DFT results

## C interstitial at the (101) twin boundary in MnP-type NiSi, 1 solute atom per 1.01 nm²
PBEsol results
remark: not checked against measurements
most negative segregation energy from an interstitial site in bulk NiSi (negative if segregation is favoured): -1.45 eV

## hydroxylated bixbyite Y₂O₃(111) substrate with 3.1 × 10¹⁴ bridging OH groups/cm², surface O atom (bonded to 3 Y; 0.6 Å below the surface's top heavy atom; one of 9 alike)
r2SCAN on r2SCAN+rVV10 geometries results
initial-state Bader charge of O (no core hole): -1.46 e
Bader charge of O with the core hole (hole charge included): -0.85 e
initial-state ΔBE(O 1s) range across like atoms (max − min): 0.15 eV

## β-Si₃N₄ (0001) with surface densities of 6.0 nm⁻² for NH₂ and 6.0 nm⁻² for NH, N atom (in C2H9N2Si; bonded to 2 H and Si) of the adsorbed product of the step N-SiH(NMe2)2* + NH3 → N-SiH(NH2)(NMe2)* + HNMe2 (earlier: SiH(NMe2)3 binds at N-H and loses NMe2 as HNMe2), adsorbate coverage of 0.67 per nm²
HSE06 ΔSCF on r2SCAN+rVV10 geometries results
remark: not checked against measurements; the product may have lower forms
N 1s BE shift from N with 3 bonded H neighbors in NH₃ vapor: -2.78 eV

## amorphous AlOF model, ligand transfer F* + Sn(acac)2 → acac* + SnF(acac), which hands acac to a top Al atom (originally bonded to 4 F and 2 O), surface area of 1.39 nm² per cell
rev-vdW-DF2//r2SCAN+rVV10 results
remark: r2SCAN+rVV10 missed its lab check on barriers; a lower path may exist; crowded by its periodic images; one site of one small amorphous model; the saddle covers only part of the step; the saddle may be that of another motion; the starting site has a lower form
reaction barrier with respect to the adsorbed reactant: 2.09 eV
energy of the TS referenced to the separated reactants: 0.47 eV
backward barrier from an intermediate: 0.38 eV

## Cl-terminated Si(100)-(2×1) (one Cl per dimer atom), etch step (*Si)2(*SiCl)Si• + XeF2(g) → (*Si)2(*SiCl)SiF + XeF(g) (the dangling bond taking F from XeF2), simulation cell of 1.18 nm²
RPBE//r2SCAN+rVV10 results
remark: r2SCAN+rVV10 missed its lab check on barriers; no saddle was found; semilocal DFT tends to lower or remove radicals' barriers
overall energy barrier (largest increase from any state to a subsequent one, including desorption): 0.00 eV

## polar Pca2₁ phase of ZrO₂ with 18.8 cat.% Al and compensating vacancies on 4.69% of O sites, fully relaxed, single Zr₂₆Al₆O₆₁ SQS
r2SCAN+rVV10 results
remark: the polar phase is strongly distorted
average Z*_Born(Al): 3.28 e
average Z*_Born(Zr): 5.22 e
average Z*_Born(O): -2.55 e

## N_O + H near the interface of amorphous HfO₂ on amorphous InGaZn₄O₇, depth in a-InGaZn₄O₇ = 6.7 Å, relative to interface 1
r2SCAN results
remark: one site in one model; includes a wider rearrangement of the stack; not checked against measurements
ΔE_pass relative to H₂ molecules, EF at mid-gap of a-InGaZn₄O₇ (negative = exothermic): -1.86 eV

## NH₃ on Ir(111), in-plane cell area 1.03 nm²
rev-vdW-DF2 results
E_ads per adsorbate at 7.8 nm⁻² (average, negative = bound): -0.60 eV

## TiN(111), with a full layer of O in the places of the next N, and H on one O in three, C atom (in C6H19N2Si, which has no bond to the surface; bonded to 3 H and N; C-N 1.46 Å) of reacted SiMe2(NMe2)2 (turned into C6H19N2Si (with H from the slab, with no bond to the surface)), coverage 1.08 per nm²
r2SCAN on r2SCAN+rVV10 geometries results
remark: an idealized termination; other products may be lower; the hole is probably overscreened in this small cell; a charge-transfer final state, so the main line may lie higher
Bader charge of C with the core hole (hole charge included): -0.82 e
ΔN_Bader of the adsorbate (core-hole state minus ground state, overestimates charge transfer): 0.61

## InGaZnO₄ quenched into the amorphous state at 3 K ps⁻¹, O atom (bonded to 2 Ga and 2 Zn at 1.90 to 2.18 Å), pristine, quenched model 3
LAK on r2SCAN geometries results
remark: such values missed their lab check; a learned potential made the glass
oxygen-17 quadrupolar coupling C_Q: 3.76 MHz

## geminal-silanol-terminated α-quartz SiO₂(0001) (9.7 OH nm⁻²), etch step (*O)2SiF2 + CF4(g) → (*O)SiF3 + *OCF3 (CF4 breaking the Si-O back bond), simulation cell of 1.44 nm²
HSE06-D3(BJ)//r2SCAN+rVV10 results
calculated E_gap (thin slab, incl. surface states, before reaction): 7.41 eV
slab valence band maximum (VBM) including surface states, relative to vacuum, before reaction: -9.11 eV
energy of the lowest unoccupied state of the initial slab, referenced to vacuum: -1.70 eV
calculated electronic gap of the thin slab model at the TS geometry, counting surface states: 3.34 eV
calculated HOMO–LUMO gap of the thin slab with the reaction products adsorbed, including surface states: 7.39 eV

## isolated neutral Rb–Te atom pair, lowest electronic state found, classical scattering, repulsive part of the potential, vs. center-of-mass energy
scalar-relativistic ωB97M-V results
remark: not checked against measurements
elastic momentum-transfer cross section Qm at 100 eV: 5.65 Å²
elastic momentum-transfer cross section Qm at 300 eV: 3.43 Å²
elastic momentum-transfer cross section Qm at 1000 eV: 1.86 Å²
elastic momentum-transfer cross section Qm at 3000 eV: 0.973 Å²

## bare Ru(0001), reaction [C4H4S]* + Ru(tmm)(CO)3 → [C4H4S]Ru(tmm)(CO)2* + CO (Ru(tmm)(CO)3 = tricarbonyl(trimethylenemethane)ruthenium) at a full inhibitor layer of thiophene (bound by thiophene → C4H4S*; 2.5 per nm²), 1.57 nm² cell, gas at 10 Pa
transition-state theory on rev-vdW-DF2//r2SCAN+rVV10 results
remark: not checked against measurements; an unconfirmed saddle; with estimated vibrations
log10 of the surface reaction rate constant relative to the adsorbed state, k in s⁻¹, T = 250 °C: 6.0

## amorphous In-Ga-Zn-O (In:Ga:Zn = 4:2:3), In atom (bonded to 6 O; 3.76 Å from the defect) at interstitial H (charge -1; as a hydroxyl; nearest metals In at 2.6 Å, In at 2.7 Å, In at 3.0 Å, Zn at 3.0 Å and In at 3.2 Å)
LAK on r2SCAN geometries results
remark: such values missed their lab check, which had only other elements; a learned potential made the glass; metals trap two of the electrons, and in HSE06 such forms are almost never as stable as charge +1
indium-115 quadrupolar coupling C_Q: -207 MHz

## hexagonal InN (indium nitride) (space group P6₃mc), (101̄0) inversion domain boundary with the IDB* structure, p = 2×10²⁰ cm⁻³
HSE06 on r2SCAN geometries results
remark: not checked against measurements; the cell has little or no gap
fault energy per unit area: 194 mJ/m²

## electron-impact dissociative attachment of BCl₂(NCO) gas forming BCl(NCO) and Cl⁻
CCSD(T)//ωB97X-D3(BJ) results
remark: not checked against measurements
minimum energy thermochemically required for the reaction at 0 K: 1.54 eV

## dissociation of adsorbed SiH₂F into SiHF* and H* on Si-terminated NbSi₂(101̄2)
optB88-vdW//rev-vdW-DF2 results
remark: the same calculation in rev-vdW-DF2 missed its lab check; further bonds break past the saddle
activation energy (Ea) relative to the adsorbed reactant state: 0.32 eV

## single H atom inserted into amorphous Pd₈₀Si₂₀, in one cell, at the most stable site, with nearby atoms Pd 1.76, Pd 1.94, Pd 1.96, Pd 2.05, Pd 2.15 Å away, without zero-point energy
RPBE on rescaled r2SCAN geometries results
remark: the same calculation in r2SCAN missed its lab check on diffusion barriers; a learned potential made the glass
dissolution energy per atom from gaseous H₂ at the most stable site: -0.01 eV

## In(NMe2)3 adsorbed on fluorinated bixbyite In2O3(111), with 10.1 F per nm², not dissociated, surface concentration 0.56E14 cm-2
r2SCAN+rVV10 results
remark: the gap nearly closes, so it's sensitive to the cell and method; one of several forms of this termination; a bond of the surface opens
shortest N_ads–In_surf bond distance: 2.23 Å
shortest In_ads–F_surf bond distance: 2.10 Å
largest change in d(In–N) from the free to the adsorbed molecule: 0.125 Å
largest change in d(C–N) from the free to the adsorbed molecule: 0.043 Å
largest change in d(C–H) from the free to the adsorbed molecule: -0.012 Å

## Ge, Arᵢ center, in the lowest-energy configuration along its migration path
HSE06 results
remark: the same calculation in r2SCAN missed its lab check
one third of the trace of the isotropic elastic dipole tensor, Tr(P)/3, in the 0 charge state (positive if the defect expands the lattice): 13.1 eV

## polar Pca2₁ phase of Hf₀.₅Zr₀.₅O₂ with 6.25 cat.% Gd and compensating vacancies on 1.56% of O sites, biaxially strained (-2%) (111) film, single Hf₁₅Zr₁₅Gd₂O₆₃ SQS, coherent polarization reversal, O-crossing path through Pbcm (cation planes traversed)
r2SCAN+rVV10 results
anion switching displacement relative to the cations (mean): 0.670 Å
effective charge per anion over the polarisation reversal path: -2.02 e

## gas-phase reaction Ti(OtBu)4 → Ti(OtBu)3 + OtBu
a collision-limit estimate on r2SCAN-D4//PBE0-D3(BJ) results
remark: not checked against measurements
upper bound on log10(k∞/s⁻¹) at 200 °C: -23.3
upper bound on log10(k∞/s⁻¹) at 300 °C: -15.3
upper bound on log10(k∞/s⁻¹) at 400 °C: -9.7

## In cluster of 3 atoms on the hydroxylated α-Al₂O₃(0001) surface, with 15.3 bridging OH per nm², lowest-energy 2D structure, lying flat
r2SCAN+rVV10 results
closest In···In contact within the cluster: 2.88 Å
d_min to surface O: 2.50 Å
Σq_Bader over the cluster atoms: 0.18 e
net spin magnetization of the cluster by Hirshfeld partitioning: 0.9 μB
cluster–substrate binding energy excluding the relaxation of the detached cluster (positive = bound): 1.52 eV

## crystalline Ga₂O₃ (space group C2/m), etch reaction 1/2 Ga2O3(s) + 3 CF3COOH(g) → Ga(CF3COO)3(g) + 1.5 H2O(g)
ωB97M-V//r2SCAN+rVV10 results
remark: only r2SCAN+rVV10 has a lab check's verdict
net reaction energy per atom removed: 0.77 eV

## tetragonal intermetallic NbAl₃ (space group I4/mmm)
RPBE on rescaled r2SCAN geometries results
E_form: -0.42 eV per atom

## Si dangling bond (backed by three O) with added H near the interface of nitrided SiO2 on Si(110), depth in a-SiO₂ = 6.1 Å, relative to interface 1
HSE06 results
remark: one site in one model; a lower structure may be missing; this method missed its lab check
passivation energy relative to H₂ molecules (negative if exothermic) with the Fermi level at Si midgap: -1.94 eV

## gas-phase reaction ZnCl(NiPr2) → ZnCl(NHiPr) + propene
transition-state theory on ωB97M(2)//PBE0-D3(BJ) results
remark: not checked against measurements
log10 k∞ (s⁻¹) at 200 °C: -17.1
log10 k∞ (s⁻¹) at 300 °C: -11.9
log10 k∞ (s⁻¹) at 400 °C: -8.1

## one Ar atom on free-standing graphene with a divacancy whose 4 rim atoms are replaced by O, at the physisorption minimum
r2SCAN+rVV10 results
separation from the middle plane of the host sheet: 2.79 Å
off-center distance from the middle of the defect, parallel to the surface: 0.05 Å
Bader charge on Ar: 0.00 e
shortest distance between the guest Ar and the O atoms of the sheet: 3.36 Å
shortest distance between the guest Ar and the C atoms of the sheet: 3.75 Å
maximum displacement d_max of any atom in the sheet: 0.02 Å

## Ge-Sn bond breaking by HF₂⁻(aq) in GeSn modeled as a GeH₃-SnH₃ cluster, 3 additional explicit water molecules, 1 M etchant, direct pathway without adduct formation
r2SCAN-D4/SMD//B3LYP-D4 results
remark: this method missed its lab check; the change with temperature is unreliable
per-bond log10 TST rate (rate in s⁻¹) for 1 M etchant at T = 80 °C: -5.7

## gas-phase ligand exchange Ru(EtCp)(dmpd) + Al(CH3)3 → Ru(EtCp)(CH3) + Al(dmpd)(CH3)2, dmpd: 2,4-dimethylpentadienyl
transition-state theory with Eckart tunneling on ωB97M-V//ωB97X-D3(BJ) results
remark: not checked against measurements; in ωB97M-V at 300 °C it's limited by the products' separation, so only an upper bound
log10 of the per-collision reaction probability at 100 °C in the high-pressure limit: -34.2
log10 of the per-collision reaction probability at 200 °C in the high-pressure limit: -26.5
log10 of the per-collision reaction probability at 300 °C in the high-pressure limit: -21.4
log10 of the per-collision reaction probability at 400 °C in the high-pressure limit: -17.8

## the reaction MoO(NH)(OH)Cl* → Mo(NH)(OH)Cl* + O* on Mo/N-terminated β-Mo2N(001)
optB88-vdW//rev-vdW-DF2 results
remark: this method puts whole depositions too far uphill
energy of reaction with all species adsorbed separately: 0.94 eV

## cubic intermetallic NiAl (space group Pm3̄m), C–C complex, with each C sitting off-centre in its own Ni vacancy,, CsCl-type lattice, supercell with 108 lattice sites, relaxed separation 3.18 Å, nominal site separation 2.86 Å, bridged by 1 host atom, 1 Ni and 4 Al in the coordination shell of each C
r2SCAN results
relaxation volume difference ΔΩ_rel (pair minus sum of isolated defects): -0.3 Å3
maximum host-atom displacement: 0.23 Å
Bader charge on C: -2.47 e
shortest C-Ni interatomic distance: 1.96 Å
offset Δr(C) from the lattice site: 1.13 Å